Task: estimate the ωB97M-V/SMD//B3LYP-D4 with no outer waters result for TiO(C<sub>9</sub>H<sub>6</sub>NO)(OH)<sub>3</sub>²⁻ (aq) (distorted octahedral, singlet, ligand bound by 1 phenolic O and 1 ring N; ligand, in any protonation state: 8-hydroxyquinolinate).
Answer: Wiberg bond order from Ti to the ligand's phenolic O 0.23, WBI between Ti and the donor N atom in the ligand ring 0.27, Ti–oxo Wiberg bond index 1.66, Ti–OH Wiberg bond index (min) 0.62 and maximum titanium–hydroxide bond order (Wiberg) 0.64